Computed values

Task: estimate the DFT-r2SCAN result for Hg2 I1 Li1 S2 in No. 36.
Answer: density 5.97 g/cm³, energy above competing phases 16 meV/atom and cohesive energy 2.22 eV/atom